Simulation summary

LaCoBN [P4/nmm]
functional: DFT-r2SCAN
a-axis lattice constant: 3.721 Å
unit cell dimension c: 7.373 Å
ρ: 7.245 g cm⁻³
mean distance to the closest neighbouring atom: 1.909 Å
minimum distance between any two atoms: 1.485 Å

In2Al2N3P [Pm]
functional: DFT-r2SCAN
a-axis lattice constant: 5.588 Å
unit-cell parameter b: 3.430 Å
unit cell dimension c: 12.30 Å

Ge7Si3 [I-4m2], Sb substituting for Ge (site 3 of 4), 1 in 21
functional: DFT-r2SCAN
a-axis lattice constant: 3.976 Å
unit cell dimension c: 28.17 Å
average bond length at the dopant site (4 nearest neighbors): 2.628 Å
volumetric strain based on volume per atom: 1.640 %

In3Ga5P7As [Cm]
functional: DFT-r2SCAN
a-axis lattice constant: 27.13 Å
unit-cell parameter b: 3.975 Å
unit cell dimension c: 6.911 Å

Ag5Pb2O6 [P-31m], Fe(Ag) defect (3-fold site), 1 in 10
functional: DFT-r2SCAN
a-axis lattice constant: 5.982 Å
unit cell dimension c: 6.381 Å
average bond length at the dopant site (3 nearest neighbors): 1.863 Å
volumetric strain based on volume per atom: -0.198 %

BeZn7Te8 [Amm2], Sb(Te) defect (site 3 of 4), 12.5% Sb
functional: DFT-r2SCAN
a-axis lattice constant: 8.409 Å
unit-cell parameter b: 8.574 Å
unit cell dimension c: 12.26 Å
average bond length at the dopant site (4 nearest neighbors): 2.566 Å
volumetric strain based on volume per atom: -0.540 %

MnBi2GeS6 [R3]
functional: DFT-r2SCAN
remark: not the ground state; doubtful: the run may have ended in a false, metastable or unconverged electronic or spin state
a-axis lattice constant: 6.697 Å
unit cell dimension c: 17.62 Å

ScSnSbTe4 [Cm]
functional: r2SCAN+rVV10
a-axis lattice constant: 7.409 Å
unit-cell parameter b: 4.277 Å
unit cell dimension c: 14.13 Å
ρ: 5.992 g cm⁻³
mean distance to the closest neighbouring atom: 2.982 Å
average nearest-neighbor distance around Sn (CN = 6): 3.147 Å